Simulation summary

## rutile MgF2 (space group P42/mnm), Zr on Mg's site
HSE06 results
remark: less sure for a partly filled d or f shell; the host's gap may be too narrow
transition level above valence band (+2/+1): 5.34 eV
transition level below conduction band (+2/+1): 4.12 eV
transition level above valence band (+1/0): 7.91 eV
transition level below conduction band (+1/0): 1.55 eV